Calculated properties

Q: What does DFT-PBEsol give for monoclinic Na2YBiTe2Se2 (space group No. 10)?
A: The atomic volume is 29 Å³/atom.

Task: estimate the DFT (LDA) result for KInSe (space group Cmcm).
Answer: atomic volume 29 Å³/atom

Q: What does DFT-r2SCAN give for rhombohedral HfSi5C6 (space group No. 146)?
A: The atomic volume is 11 Å³/atom.

Task: estimate the HSE06+D3 result for trigonal Bi2STeCl2 (space group No. 156) (+2% uniaxial strain along [0001]) (remark: without LO-TO splitting).
Answer: highest phonon wavenumber at q = 0 (without LO–TO splitting) 253 cm^-1

Q: What does PBEsol+DMFT give for cubic TiOsTe (space group No. 216)?
A: The largest persistent d-electron local moment in the paramagnet is 0.000 μB and the largest instantaneous d-shell magnetic moment is 1.536 μB.

Task: estimate the DFT-r2SCAN result for orthorhombic Ta2NbWCu2 (space group No. 65).
Answer: electronic density of states near the Fermi level (within about 0.2 eV) 0.581 states/eV per atom, Drude ħω_p (rms average over x, y and z) 3.905 eV and ρ0λ averaged over transport directions 13.64 10⁻¹⁶ Ω m²

Task: estimate the DFT-r2SCAN result for orthorhombic GaAl3PAs3 (space group No. 38) (+1.5% biaxial strain in the (001) plane).
Answer: cell length a 4.036 Å, b-axis lattice constant 8.071 Å, cell length c 11.08 Å, theoretical density 3.740 g/cc, average nearest-neighbor distance 2.428 Å and smallest first-neighbour distance of arsenic 2.449 Å

Task: estimate the DFT-r2SCAN result for SrMn2P2 (space group P-3m1) (remark: doubtful: it relaxed to a cell whose proportions differ from the given one's by over 8%).
Answer: magnetic moment per atom 2.0 μB per atom

Q: What does r²SCAN+D3(BJ)-ATM give for monoclinic Ba4SnSiO8 (space group No. 6) (remark: doubtful)?
A: The mh* (harmonic average over directions) is 4.750 mₑ.

Task: estimate the DFT-r2SCAN result for SrPd2P2 (space group I4/mmm).
Answer: electronic density of states near the Fermi level (within about 0.2 eV) 0.357 states/eV per atom, Drude ħω_p (rms average over x, y and z) 4.965 eV, unscreened plasma energy in the basal plane 4.396 eV, bare c-axis plasma frequency ωp,c 5.942 eV, ρ0λ averaged over transport directions 13.71 10⁻¹⁶ Ω m² and ρλ figure of merit for basal-plane transport 16.76 10⁻¹⁶ Ω m²

Q: What does DFT (LDA) give for tetragonal WCo (space group No. 123)?
A: The atomic volume is 12 Å³/atom.

Q: What does DFT-r2SCAN give for tetragonal BaPdPbSi2 (space group No. 107)?
A: The electronic density of states near the Fermi level (within about 0.2 eV) is 0.366 states/eV per atom.

Task: estimate the DFT-PBEsol result for FePd2Cu (space group P4/mmm) (-1.5% uniaxial strain along [001]).
Answer: atomic volume 13 Å³/atom

Q: What does optB88-vdW give for Au2Cu3 (space group I4/mmm) (at 3 GPa)?
A: The calculated bandgap energy is 0.0 eV.

Q: What does HISS give for tetragonal BaAg2Si2 (space group No. 139) (+2% biaxial strain in the (110) plane) (remark: without LO-TO splitting)?
A: The highest phonon wavenumber at q = 0 (without LO–TO splitting) is 380 cm^-1.

Q: What does AM05+U+SOC give for tetragonal BaMn2Sb2O (space group No. 123) (on the lattice of BaMn2As2O)?
A: The magnetic moment per atom is 0.0 μB per atom.

Q: What does DFT-r2SCAN give for monoclinic WMoGeSi3 (space group No. 8)?
A: The electronic density of states near the Fermi level (within about 0.2 eV) is 0.075 states/eV per atom, the Drude ħω_p (rms average over x, y and z) is 2.488 eV and the ρ0λ averaged over transport directions is 54.55 10⁻¹⁶ Ω m².

Task: estimate the DFT-PBEsol result for monoclinic KAlTe2 (space group No. 5).
Answer: εs 8

Q: What does GAM give for rhombohedral MgCd3SeTe3 (space group No. 160)?
A: The Debye temperature from elastic constants is 169.2 K.

Q: What does DFT-r2SCAN give for rhombohedral BaCaTe2 (space group No. 160) (on the lattice of BaSrTe2)?
A: The average nearest-neighbor distance is 3.380 Å and the average distance from the Ca site to its 6 nearest neighbors is 3.325 Å.

Task: estimate the WC result for trigonal MgZn3Se3Te (space group No. 156).
Answer: formation enthalpy -0.7 eV/atom

Task: estimate the optB86b-vdW result for cubic Co8N (space group No. 225) (on the lattice of Mn8N).
Answer: calculated bandgap energy 0.0 eV

Task: estimate the DFT-r2SCAN result for cubic AlN (space group No. 216) (+0.75% uniaxial strain along [111]).
Answer: strain energy 0.760 meV/atom and uniaxial tensile stress (negative in compression) 3.385 GPa

Task: estimate the MVS result for cubic PbTiF6 (space group No. 225) (remark: doubtful).
Answer: electron effective mass m* 5.92 mₑ